First-principles data

La4HgTe3 [Pm-3m] | anisotropic Eliashberg theory in r2SCAN | Tc (anisotropic Eliashberg, r2SCAN) 0.0 K
NbPd5Ag2 [I4/mmm] | anisotropic Eliashberg theory in r2SCAN | Tc (anisotropic Eliashberg, r2SCAN) 0.0 K
Ni7Sn8 [P2/m] | anisotropic Eliashberg theory in r2SCAN | Tc (anisotropic Eliashberg, r2SCAN) 0.0 K
AuAs2 [C2/c] | anisotropic Eliashberg theory in r2SCAN | Tc (anisotropic Eliashberg, r2SCAN) 2.5 K
Ta2V3Si [P63/mmc] | anisotropic Eliashberg theory in r2SCAN | Tc (anisotropic Eliashberg, r2SCAN) 8.1 K
Hf5TiC5 [C2/m] | anisotropic Eliashberg theory in r2SCAN | Tc (anisotropic Eliashberg, r2SCAN) 0.4 K
Zr8C4O3 [R-3m] | anisotropic Eliashberg theory in r2SCAN | Tc (anisotropic Eliashberg, r2SCAN) 0.5 K
Ag3Cd [I4/mmm] | anisotropic Eliashberg theory in r2SCAN | Tc (anisotropic Eliashberg, r2SCAN) 0.0 K
NdThSb2 [I41/amd] | anisotropic Eliashberg theory in r2SCAN | Tc (anisotropic Eliashberg, r2SCAN) 0.0 K
LiAg3 [I4/mmm] | anisotropic Eliashberg theory in r2SCAN | Tc (anisotropic Eliashberg, r2SCAN) 0.0 K
A15 V3As [Pm-3n] | anisotropic Eliashberg theory in r2SCAN | Tc (anisotropic Eliashberg, r2SCAN) 0.8 K [measured: superconducting temperature 0.2 K (A15 (Cr3Si type))]
Cu7Ge3 [C2/m] | anisotropic Eliashberg theory in r2SCAN | Tc (anisotropic Eliashberg, r2SCAN) 0.2 K
CaZrAs2 [R-3m] | anisotropic Eliashberg theory in r2SCAN | Tc (anisotropic Eliashberg, r2SCAN) 0.0 K
Pr3Pt8Ga3 [Immm] | anisotropic Eliashberg theory in r2SCAN | Tc (anisotropic Eliashberg, r2SCAN) 2.8 K
In3SiO6 [R-3] | anisotropic Eliashberg theory in r2SCAN | Tc (anisotropic Eliashberg, r2SCAN) 5.4 K
Dy2PdGa3 [Cm] | anisotropic Eliashberg theory in r2SCAN | Tc (anisotropic Eliashberg, r2SCAN) 0.4 K
Mo3NiB3 [Cmcm] | anisotropic Eliashberg theory in r2SCAN | Tc (anisotropic Eliashberg, r2SCAN) 0.2 K
Zr3TaC2N2 [R-3m] | anisotropic Eliashberg theory in r2SCAN | Tc (anisotropic Eliashberg, r2SCAN) 8.8 K
ZrTaSi [Pnma] | anisotropic Eliashberg theory in r2SCAN | Tc (anisotropic Eliashberg, r2SCAN) 0.0 K
Ca2Er3Te6 [C2/m] | anisotropic Eliashberg theory in r2SCAN | Tc (anisotropic Eliashberg, r2SCAN) 0.0 K
Nb3AlC2 [P63/mmc] | anisotropic Eliashberg theory in r2SCAN | Tc (anisotropic Eliashberg, r2SCAN) 0.6 K
Pt2PdSi [Cmcm] | anisotropic Eliashberg theory in r2SCAN | Tc (anisotropic Eliashberg, r2SCAN) 0.2 K
La2Te [I4/mmm] | anisotropic Eliashberg theory in r2SCAN | Tc (anisotropic Eliashberg, r2SCAN) 4.4 K
rocksalt tin arsenide | anisotropic Eliashberg theory in r2SCAN | Tc (anisotropic Eliashberg, r2SCAN) 1.6 K [measured: superconducting temperature 3.65 K]